First-principles data

According to PET-MAD-S 1.6 (machine-learned potential), Mo₂WTaAs₄ (Pmm2, no. 25) has an atomic volume of 16.5 Å³/atom.